{"formula": "AgTiF6", "sg": "P-1", "xc": "r2SCAN", "max. atomic moment [μB]": 0.61, "saturation magnetization [T]": 0.00, "min(E_non-FM) − EFM [meV per magnetic atom]": -5}